Simulation summary

trigonal Al<sub>3</sub>GaAs<sub>4</sub> (P3m1)
functional: GFN1-xTB (tight binding)
V/N: 22.2 Å³ per atom